Calculated properties

formula	system	functional	remark	Zn 2p3/2 binding energy (referenced to the vacuum level of the adsorbate-free surface, calibrated to one measured line) [eV]
hydroxylated wurtzite ZnO(0001) with a bridging OH density of 5.6 × 10¹⁴ cm⁻²	surface Zn atom (bonded to 4 O, and to N of the adsorbate; 1.1 Å below the adsorbate-free surface's top heavy atom) beside the adsorbed product of the step O-H* + Sn(iPr)(NMe2)3 → O-Sn(iPr)(NMe2)2* + HNMe2, adsorbed at an areal density of 0.92/nm²	HSE06 ΔSCF on r²SCAN+rVV10 geometries	its lab check passed, but had no case like this; the slab has an unscreened polarization field; the slab's own field lowers the top's lines by roughly 0.2 eV against the substrate's; its calibration, in a metal, may not carry over; the product may have lower forms	1024.00